DFT results

Within r²SCAN, oxygen-site phosphorus in monoclinic InGaZnO4 (space group P2/m, No. 10) (cation-ordered structure, O site coordinated by 3 In + 1 Zn, average distance 2.12 Å, total magnetic moment 0 μB for q = +7 and 1 μB for q = +6, metastable configuration for q = +7) (remark: it has rearranged away from the named sites; one charge is never the lowest (negative U); an unsure charge correction; one charge would lose its carrier to a band; this method missed its lab check) is found to have a transition level above valence band (+7/+6) of -0.47 eV and a transition level below conduction band (+7/+6) of 2.26 eV.

an additional magnesium atom in the amorphous SiO2 matrix (energetically preferred site of each cell, arithmetic mean over cells) was studied in DD-PBE0 on r2SCAN geometries (remark: not checked against measurements; a learned potential made the glass), where its transition level above valence band (+2/0) equals 6.33 eV.

A boron interstitial defect in β-Si3N4 was studied in r2SCAN with HSE06 band edges (remark: a lower state may be missing; the guest may have taken a host atom's site; the host's gap may be too narrow), where its transition level above valence band (+2/+1) equals 1.72 eV, its transition level below conduction band (+2/+1) equals 4.05 eV, its transition level above valence band (+1/0) equals 3.46 eV and its transition level below conduction band (+1/0) equals 2.31 eV.

Aluminum-site calcium in α-Al2O3 was studied in HSE06 (remark: a lower state may be missing; a charge may not be stable; the carriers may be the host's own; the host's gap may be too narrow; not checked against measurements), where its transition level above valence band (+1/0) equals 0.88 eV and its transition level below conduction band (+1/0) equals 7.23 eV.

Within HSE06, Cd on Si's site in diamond cubic Si (space group Fd-3m) (in its lowest form at each charge) (remark: the spin is unsure) is found to have a transition level above valence band (0/-1) of 0.49 eV, a pressure coefficient of the transition level's height above the valence band (0/-1) of -3 meV/GPa and a pressure coefficient of the transition level's depth below the conduction band (0/-1) of -15 meV/GPa. In the lab, Si (Fd-3m) shows a defect level above the valence band of 0.55 eV (for Cd, acceptor).

Tungsten-site cerium in 2H-WSe2 was studied in DD-RSH-CAM (remark: less sure for a partly filled d or f shell; not checked against measurements), where its transition level above valence band (0/-1) equals 0.20 eV, its transition level below conduction band (0/-1) equals 1.30 eV, its transition level above valence band (-1/-2) equals 0.71 eV and its transition level below conduction band (-1/-2) equals 0.80 eV.

The complex formed by a gallium vacancy and nitrogen-site fluorine in GaN (total spin moment of 1 μB in the +2 charge state and 2 μB in the +1 charge state) was studied in DD-r2SCAN (remark: the spin is unsure; may be a broken-symmetry spin state), where its transition level above valence band (+2/+1) equals 0.80 eV and its transition level below conduction band (+2/+1) equals 2.89 eV.

CH-substituted 1T-SnS2 single layer, CH on the S sublattice, free-standing was studied in r2SCAN+rVV10 (remark: such values missed their lab check), where its transition level above valence band (+2/+1) equals -0.27 eV, its transition level below conduction band (+2/+1) equals 2.22 eV, its transition level relative to the vacuum level (+2/+1) equals -7.38 eV, its transition level above valence band (+1/-1) equals 0.78 eV, its transition level below conduction band (+1/-1) equals 1.17 eV and its transition level relative to the vacuum level (+1/-1) equals -6.33 eV.

Au on Zr's site in ZrO2 (space group Pca21) was studied in HSE06 (remark: spin-orbit coupling matters here, and is left out; less sure for a partly filled d or f shell; the host's gap may be too narrow), where its transition level above valence band (-1/-2) equals 2.93 eV, its transition level below conduction band (-1/-2) equals 2.60 eV, its transition level above valence band (-2/-3) equals 3.29 eV and its transition level below conduction band (-2/-3) equals 2.24 eV.

Arsenic-site fluorine in cubic BAs (space group F-43m, No. 216) was studied in HSE06, where its transition level above valence band (+1/0) equals 0.62 eV, its transition level below conduction band (+1/0) equals 1.21 eV, its transition level above valence band (0/-1) equals 1.22 eV and its transition level below conduction band (0/-1) equals 0.61 eV.

Pb substitutional at the In site of freestanding single-layer InSe was studied in r2SCAN+rVV10 with spin–orbit coupling (remark: such values missed their lab check), where its transition level above valence band (+1/0) equals 1.05 eV, its transition level below conduction band (+1/0) equals 1.00 eV, its transition level relative to the vacuum level (+1/0) equals -5.19 eV, its transition level above valence band (0/-1) equals 1.69 eV, its transition level below conduction band (0/-1) equals 0.36 eV and its transition level relative to the vacuum level (0/-1) equals -4.55 eV.

Substitutional cobalt in Ge (total spin moment of 2 μB in the -1 charge state and 3 μB in the -2 charge state) was studied in DD-r2SCAN (remark: depends on the cell's size; this level is far from its measurements), where its transition level above valence band (-1/-2) equals 0.34 eV and its transition level below conduction band (-1/-2) equals 0.37 eV. In the lab, Ge (Fd-3m) shows a defect level above the valence band of 0.25 eV (for Co, double acceptor, first ionization) and a defect level below the conduction band of 0.3 eV (for Co, double acceptor, doubly charged A2-).

Within HSE06, hafnium-site rhodium in monoclinic HfO2 (space group P2_1/c, No. 14) (ground-state structure at each charge state q) (remark: not checked against measurements) is found to have a transition level above valence band (0/-1) of 1.78 eV, a pressure coefficient of the transition level's height above the valence band (0/-1) of 10 meV/GPa and a pressure coefficient of the transition level's depth below the conduction band (0/-1) of -10 meV/GPa.

Within HSE06, O on C's site next to a vacancy of C in 4H-SiC (space group P63mc) (in its lowest form at each charge) (remark: not checked against measurements) is found to have a transition level above valence band (+2/+1) of 1.34 eV, a pressure coefficient of the transition level's height above the valence band (+2/+1) of -4 meV/GPa and a pressure coefficient of the transition level's depth below the conduction band (+2/+1) of 7 meV/GPa.

A palladium interstitial defect in AlN was studied in DD-RSH-CAM (remark: a lower state may be missing; less sure for a partly filled d or f shell; a charge may not be stable; this method missed its lab check), where its transition level above valence band (+4/+3) equals 0.19 eV, its transition level below conduction band (+4/+3) equals 6.20 eV, its transition level above valence band (0/-2) equals 6.16 eV and its transition level below conduction band (0/-2) equals 0.24 eV.

Oxygen-site phosphorus in MgO (total spin moment of 0 μB in the +5 charge state and 1 μB in the +4 charge state) was studied in r²SCAN (remark: it has rearranged away from the named sites; one charge is never the lowest (negative U); an unsure charge correction; this method missed its lab check), where its transition level above valence band (+5/+4) equals 1.10 eV and its transition level below conduction band (+5/+4) equals 4.60 eV.

Within r²SCAN, O_i defect in amorphous In-Ga-Zn oxide, cation ratio In:Ga:Zn = 3:1:2 (at a site where it rests at charge 0 as a peroxide ion, with O bonded to Zn at 2.02 Å, and O bonded to Zn at 1.93 Å, Ga at 1.98 Å, In at 2.39 Å) (remark: a learned potential made the glass; not checked against measurements, and a related check on crystals missed; one site in one model) is found to have a transition level above valence band (0/-2) of 0.44 eV.

Within G0W0@r2SCAN + r2SCAN relaxation energies, Sn on P's site in zinc-blende BP (space group F-43m) (remark: not converged with the cell's size; not checked against measurements) is found to have a transition level above valence band (0/-1) of 0.55 eV.

Within r2SCAN with HSE06 band edges, a titanium interstitial defect in orthorhombic HfZrO4 (space group Cmmm, No. 65) (remark: a lower state may be missing; less sure for a partly filled d or f shell; an unsure finite-size correction; the host's gap may be too narrow) is found to have a transition level above valence band (+4/+3) of 2.88 eV and a transition level below conduction band (+4/+3) of 2.42 eV.

A boron interstitial defect in tellurantimony (Sb2Te3) was studied in HSE06 (remark: an unsure finite-size correction; a charge may not be stable; a lower state may be missing; spin-orbit coupling matters here, and is left out; this method missed its lab check), where its transition level above valence band (+3/+1) equals 0.08 eV and its transition level below conduction band (+3/+1) equals 0.35 eV.

Mo-substitutional Si in freestanding ML 2H-MoTe2 was studied in HSE06 (remark: such values missed their lab check), where its transition level above valence band (0/-1) equals 0.80 eV, its transition level below conduction band (0/-1) equals 0.77 eV and its transition level relative to the vacuum level (0/-1) equals -4.41 eV.

Within r2SCAN+rVV10, an adatom of H on free-standing monolayer WS2 (2H) under 4% biaxial tension (remark: a shallow level, mostly set by the cell's size; depends on the cell's size; the same atoms are lower as another defect; such values missed their lab check) is found to have a transition level above valence band (+1/0) of 0.58 eV, a transition level below conduction band (+1/0) of 0.43 eV and a transition level relative to the vacuum level (+1/0) of -5.11 eV.

N_S in free-standing monolayer 1T-HfS2 was studied in rev-vdW-DF2 (remark: a shallow level, mostly set by the cell's size; depends on the cell's size; such values missed their lab check), where its transition level above valence band (0/-1) equals 0.20 eV, its transition level below conduction band (0/-1) equals 1.02 eV and its transition level relative to the vacuum level (0/-1) equals -6.32 eV.

Within DD-r2SCAN, lanthanum-site silicon in A-La2O3 (ground-state structure at each charge state q) (remark: not checked against measurements) is found to have a transition level above valence band (+1/-1) of 5.27 eV, a pressure coefficient of the transition level's height above the valence band (+1/-1) of 20 meV/GPa and a pressure coefficient of the transition level's depth below the conduction band (+1/-1) of -17 meV/GPa.

O on Bi's site in free-standing monolayer BiOCl was studied in rev-vdW-DF2 (remark: the same atoms are lower as another defect; such values missed their lab check), where its transition level above valence band (+2/0) equals -0.28 eV, its transition level below conduction band (+2/0) equals 3.03 eV and its transition level relative to the vacuum level (+2/0) equals -7.94 eV.

H on As's site in zinc-blende GaAs (space group F-43m) was studied in HSE06 (remark: spin-orbit coupling matters here, and is left out), where its transition level above valence band (+2/0) equals 0.57 eV and its transition level below conduction band (+2/0) equals 0.78 eV.

Within r2SCAN with HSE06 band edges, B on O's site in HfSiO4 (space group I41/amd) (remark: an unsure finite-size correction; the host's gap may be too narrow) is found to have a transition level above valence band (+5/+3) of 2.59 eV and a transition level below conduction band (+5/+3) of 4.66 eV.

Within HSE06, O_i defect in amorphous In-Ga-Zn oxide, cation ratio In:Ga:Zn = 4:1:1 (at a site where it rests at charge 0 as a peroxide ion, with O bonded to In at 2.32 Å, In at 2.35 Å, Zn at 2.49 Å, and O bonded to In at 2.24 Å, In at 2.27 Å, In at 2.62 Å) (remark: a learned potential made the glass; not checked against measurements, and a related check on crystals missed; one site in one model; includes a lasting rearrangement of the glass) is found to have a transition level above valence band (0/-2) of 1.71 eV.

Zinc-site hafnium in ZnSe was studied in HSE06 (remark: spin-orbit coupling matters here, and is left out; less sure for a partly filled d or f shell; the host's gap may be too narrow), where its transition level above valence band (+2/+1) equals 1.76 eV and its transition level below conduction band (+2/+1) equals 0.66 eV.

H on N's site in Si2ON2 (space group Cmc21) was studied in r2SCAN with HSE06 band edges (remark: the host's gap may be too narrow; the carriers probably lie mostly on the host's atoms), where its transition level above valence band (+2/0) equals 2.00 eV, its transition level below conduction band (+2/0) equals 4.61 eV, its transition level above valence band (0/-2) equals 5.01 eV and its transition level below conduction band (0/-2) equals 1.60 eV.

Re on Mo's site beside an adatom of H in free-standing monolayer 2H-MoSe2 was studied in r2SCAN+rVV10 with spin–orbit coupling (remark: the same atoms are lower as another defect; such values missed their lab check), where its transition level above valence band (+2/+1) equals -0.17 eV, its transition level below conduction band (+2/+1) equals 1.63 eV, its transition level relative to the vacuum level (+2/+1) equals -5.65 eV, its transition level above valence band (+1/0) equals 0.28 eV, its transition level below conduction band (+1/0) equals 1.18 eV and its transition level relative to the vacuum level (+1/0) equals -5.20 eV.

Within HSE06, a molybdenum interstitial defect in AlSb (remark: a lower state may be missing; spin-orbit coupling matters here, and is left out; less sure for a partly filled d or f shell; a charge may not be stable; this method missed its lab check) is found to have a transition level above valence band (+2/+1) of 0.07 eV and a transition level below conduction band (+2/+1) of 1.68 eV.